Formula, Case, Method, Mean Born effective charge of Ti [e], Mean Born effective charge of Hf [e], Mean Born effective charge of Zr [e], Mean Born effective charge of O [e]
Ti-doped monoclinic Hf0.5Zr0.5O2 (P21/c) with 12.5% of cation sites substituted, "in-plane lattice fixed to the polar phase's (111) plane at +2% biaxial strain, most stable orientation of this phase, one Hf14Zr14Ti4O64 special quasirandom structure", r²SCAN+rVV10, 5.19, 5.27, 5.32, -2.64